Computed values

When the reaction C2H2N3* + H* → triazole at a full inhibitor layer of 1,2,4-triazole (bound by triazole + OH* → C2H2N3* + H2O; 4.2 per nm²) on amorphous HfO2 with 6.7 OH per 100 Å² of surface (A = 1.19 nm² per cell) is calculated with transition-state theory on r²SCAN+rVV10 (remark: this method missed its lab check on layers' densities and losses; one patch of a glass that a learned potential made; other bonds change too), the forward Arrhenius activation energy at 250 °C is 1.09 eV, the base-10 logarithm of the forward frequency factor in s⁻¹ at 250 °C is 13.7, the log10 of the forward rate constant in s⁻¹ at 250 °C is 3.2, the log10 of the reverse rate constant in s⁻¹ at 250 °C is 5.7, the Arrhenius activation energy for desorption of the gaseous product at 250 °C is 1.48 eV and the log10 of the prefactor of desorption of the gaseous product in s⁻¹ at 250 °C is 17.3.
We ran transition-state theory on ωB97M-V//r²SCAN+rVV10 on the reaction C6H4N3* + H* → benzotriazole at a full inhibitor layer of benzotriazole (bound by benzotriazole + NH2* → C6H4N3* + NH3; 3.4 per nm²) on amorphous Si3N4 with 4.3×10¹⁴ cm⁻² NH2 and 4.3×10¹⁴ cm⁻² NH (A = 1.16 nm² per cell) (remark: r2SCAN+rVV10 missed its lab check on layers' densities and losses; its edge-sharing tetrahedra may be unusually reactive; one patch of a glass that a learned potential made; the products lie above the transition state; the saddle may be that of another motion; the slab has a lower form) and found that its forward Arrhenius activation energy at 250 °C is 3.19 eV and its log10 of the forward rate constant in s⁻¹ at 250 °C is -17.2.
When the reaction C4H9S* → C4H8 + SH* at a full inhibitor layer of butanethiol (bound by BuSH → C4H9S* + ½ H2; 5.9 per nm²) on bare Mo(110) (1.54 nm² cell) is calculated with transition-state theory on optB88-vdW//r²SCAN+rVV10 (remark: r2SCAN+rVV10 missed its lab check on layers' densities and losses; a higher saddle may lie on the way; with estimated vibrations), the forward Arrhenius activation energy at 250 °C is 1.56 eV, the log10 of the forward rate constant in s⁻¹ at 250 °C is -1.8 and the log10 of the reverse rate constant in s⁻¹ at 250 °C is 7.9.
When the reaction C3H7ClSi* → C3H7* + ClSi* at a full inhibitor layer of trichloro(propyl)silane (bound by Si(nPr)Cl3 → SiC3H7Cl* + 2 Cl*; 1.3 per nm²) on bare Ru(0001) (1.57 nm² cell) is calculated with transition-state theory on r²SCAN+rVV10 (remark: this method missed its lab check on layers' densities and losses; a higher saddle may lie on the way; an unconfirmed saddle; with estimated vibrations), the forward Arrhenius activation energy at 250 °C is 0.77 eV, the base-10 logarithm of the forward frequency factor in s⁻¹ at 250 °C is 13.5, the log10 of the forward rate constant in s⁻¹ at 250 °C is 6.1 and the log10 of the one-way (forward) rate per site in s⁻¹ at 250 °C, with no reverse reaction is 6.1.
We ran transition-state theory on HSE06-D3(BJ)//r²SCAN+rVV10 on the reaction C2H5O* + H* → EtOH at a full inhibitor layer of ethanol (bound by EtOH + OH* → C2H5O* + H2O; 5.4 per nm²) on amorphous Al2O3 with 7.2 OH per 100 Å² of surface (A = 1.11 nm² per cell) (remark: r2SCAN+rVV10 missed its lab check on layers' densities and losses; one patch of a glass that a learned potential made; the slab has a lower form) and found that its forward Arrhenius activation energy at 250 °C is 0.26 eV, its log10 of the forward rate constant in s⁻¹ at 250 °C is 10.4, its log10 of the reverse rate constant in s⁻¹ at 250 °C is 11.7, its Arrhenius activation energy for desorption of the gaseous product at 250 °C is 0.68 eV and its log10(k_des/s⁻¹) of the gaseous product at 250 °C is 10.4.
When the reaction CHO2* → H* + CO2 at a full inhibitor layer of HCOOH (bound by HCOOH → CHO2* + ½ H2; 6.7 per nm²) on bare Cu(111) (1.48 nm² cell) is calculated with transition-state theory on optB88-vdW//r²SCAN+rVV10 (remark: r2SCAN+rVV10 missed its lab check on layers' densities and losses; a higher saddle may lie on the way; other bonds change too), the forward Arrhenius activation energy at 250 °C is 0.78 eV, the log10 of the forward rate constant in s⁻¹ at 250 °C is 6.3 and the log10 of the reverse rate constant in s⁻¹ at 250 °C is 4.4.
We ran transition-state theory on ωB97M-V//r²SCAN+rVV10 on the reaction C3H9OSi* + H* → C3H10OSi at a full inhibitor layer of hexamethyldisilazane (bound by SiMe3(NHSiMe3) + H* → SiC3H9* + SiC3H11N; 2.8 per nm²) on amorphous SiO2 with 4.1 OH per 100 Å² of surface (A = 1.45 nm² per cell) (remark: r2SCAN+rVV10 missed its lab check on layers' densities and losses; a lower path may exist; an unconfirmed saddle; one patch of a glass that a learned potential made; the slab has a lower form; with estimated vibrations) and found that its forward Arrhenius activation energy at 250 °C is 1.56 eV, its log10 of the forward rate constant in s⁻¹ at 250 °C is -1.6 and its log10 of the reverse rate constant in s⁻¹ at 250 °C is 10.8.